Calculated properties

With r2SCAN meta-GGA, we obtain for ScRuIn3 [Pm-3m, #221] an ε1 at 633 nm of 2.6 and a dielectric loss factor ε″ at 633 nm wavelength of 18.
Calculations on Th3CmO8 [R-3m, #166] with r2SCAN meta-GGA yield an ε1 at 633 nm of 4.5 and a dielectric loss factor ε″ at 633 nm wavelength of 1.2.
Calculations on Sc4Ni2PtAu [R-3m, #166] with r2SCAN meta-GGA yield an ε1 at 633 nm of -1.7 and a dielectric loss factor ε″ at 633 nm wavelength of 7.5.
With r2SCAN meta-GGA, we obtain for Au5Zn4Ga [P4/mmm, #123] an ε1 at 633 nm of -18 and a dielectric loss factor ε″ at 633 nm wavelength of 19.